DFT results

DFT-r2SCAN run on MgPdF₄ (Cmmm) finished: heat of formation = -2.4 eV atom⁻¹
optB88-vdW run on PtSe2 (R-3m), sheet, 1 layer (remark: doubtful: it includes the strain energy of another functional's geometry) finished: heat of formation = -0.2 eV atom⁻¹
optPBE-vdW run on Cs2KRbTeSe5 (Cm) finished: heat of formation = -0.9 eV atom⁻¹
DFT-r2SCAN run on Sc₃RhCu₂Al₃ (P6̄2m) finished: heat of formation = -0.6 eV atom⁻¹
PET-OMat-S (machine-learned potential) run on Mg4Pd5Bi4 (R3m) finished: heat of formation = -0.5 eV atom⁻¹
DFT-r2SCAN run on TiTa₆W₅ (Immm) finished: heat of formation = -0.1 eV atom⁻¹
rev-vdW-DF2 run on MgRh₄Ge₆ (I4̄2m) (remark: doubtful: it includes the strain energy of another functional's geometry) finished: heat of formation = -0.5 eV atom⁻¹
PET-OMAD-S (machine-learned potential) run on HgZn₂S₂Te (P3m1) finished: heat of formation = -0.4 eV atom⁻¹